Crystal; Symmetry; Case; Functional; Remark; Result
1T-SnSSe; -; nanosheet, 1L; r2SCAN+rVV10; -; electron band mass 0.34 m0
LiAlO2; P41212, tetragonal; Cd replacing Li, with 25% cadmium; DFT-PBEsol; -; "lattice parameter along the a axis 5.312 angstrom; c lattice constant 6.543 angstrom; average bond length at the dopant site (4 nearest neighbors) 2.336 angstrom; relative change in volume per atom 10.00 %"
cubic TiH2; -; (110) face, 7.7 Å slab; RPBE; doubtful: it includes the strain energy of another functional's geometry; surface energy γ 1.58 J/m²
Cr2GaC MAX phase; P63/mmc, hexagonal; N replacing C, with 12.5% nitrogen; DFT (r2SCAN); -; density of states within about 0.4 eV of the Fermi energy 0.870 states/eV per atom